| compound | space group | system | method | vacuum work function [eV] |
|---|---|---|---|---|
| Hg2Cd | Pnnm | (101) facet | DFT-r2SCAN | 3.98 |
| Sr2NbO4 | I4/mmm | (110) surface | DFT-PBEsol | 3.26 |
| Nb3Ag | Pm-3n | (211) facet | r2SCAN+rVV10 | 3.99 |
| Mo2AlSi3 | P3_112 | (11-20) facet | DFT-r2SCAN | 4.39 |
| D019 Co3Pt | - | (0001) facet | DFT-r2SCAN | 4.91 |
| TaCr2 | Fd-3m | (211) surface, no spin | r2SCAN+rVV10 | 4.34 |
| CuMnS2 | I-42d | (100) facet | DFT-r2SCAN | 5.95 |
| KBaCu2Sb2 | P2_1/c | (110) facet | r2SCAN+rVV10 | 3.81 |
| HfMo | Pm-3m | (210) facet | DFT-r2SCAN | 3.85 |
| NbP2 | C2/m | (111) facet | DFT-r2SCAN | 4.69 |
| ReCuAl2 | P4/mmm | (101) facet | DFT-r2SCAN | 4.41 |
| CdCrTe2 | I-42d | (110) surface | DFT-r2SCAN | 4.91 |
| YIrO5 | C2/c | (100) facet | DFT-r2SCAN | 6.21 |
| Y3AlSi5 | P-62m | (10-10) facet | DFT-PBEsol | 3.97 |
| Ta6AlSn | Pm-3 | (201) facet | DFT-PBEsol | 4.25 |
| Ta3B2 | P4/mbm | (210) facet | DFT-r2SCAN | 4.48 |
| Mo2O3 | R-3c | (0001) facet | DFT-r2SCAN | 4.61 |
| ErZr2TaRu4 | P4/mmm | (112) facet | DFT-r2SCAN | 4.09 |
| PtS | P6_222 | (11-22) facet | DFT-r2SCAN | 5.50 |
| Sc12Ti5N18 | P-1 | (101) facet | DFT-r2SCAN | 2.82 |
| LiNiPdSb | P4/nmm | (113) facet, without spin polarization | DFT-PBEsol | 4.15 |
| K5CuO2(O2) | Cccm | (150) facet | r2SCAN+U | 2.04 |
| AuSbTe | C2/m | (111) surface | r2SCAN+rVV10 | 4.60 |
| LiYSi | P6_3/mmc | (0001) facet | DFT-PBEsol | 2.24 |